Compound  Space group  Case  Functional  Result  lab value
YSc2Pb4  Immm  -  HSE06 hybrid DFT  frequency of the lowest Γ-point optical mode (negative values denote imaginary frequencies) -30.16 cm⁻¹  -
Ni3AgCu2Al2  R3m  -  MACE-MPA-0 (machine-learned potential)  frequency of the lowest Γ-point optical mode (negative values denote imaginary frequencies) 75.38 cm⁻¹  -
Zn7Al3  C2/m  -  PET-OMat-S (machine-learned potential)  frequency of the lowest Γ-point optical mode (negative values denote imaginary frequencies) 61.37 cm⁻¹  -
cubic BaZrO3  Pm-3m  -3% biaxial strain in the (110) plane  r2SCAN meta-GGA  frequency of the lowest Γ-point optical mode (negative values denote imaginary frequencies) 80.57 cm⁻¹; direction-averaged optical dielectric constant 4.501; directionally averaged long-wavelength refractive index 2.122  unstrained BaZrO3 (Pm-3m): electronic permittivity = 4
MgCdZn4O6  Cm  -  MACE-MPA-0 (machine-learned potential)  frequency of the lowest Γ-point optical mode (negative values denote imaginary frequencies) 84.65 cm⁻¹  -
AlAsSiS  P3m1  -  PBEsol+D3(BJ)  frequency of the lowest Γ-point optical mode (negative values denote imaginary frequencies) 76.94 cm⁻¹; absorption edge at α = 10 μm⁻¹ 2.329 eV; reflectance (589 nm) 33.25 %; refractive index at a wavelength of 589 nm 3.694; extinction coefficient k at 589 nm 0.319; refractive index at a wavelength of 193 nm 1.642  -
LaAuZnAs2  P3m1  -  DFT (PBEsol)  frequency of the lowest Γ-point optical mode (negative values denote imaginary frequencies) 43.51 cm⁻¹  -
Cs2NaP  P63/mmc  -  BLYP+D3(BJ)  frequency of the lowest Γ-point optical mode (negative values denote imaginary frequencies) 46.04 cm⁻¹  -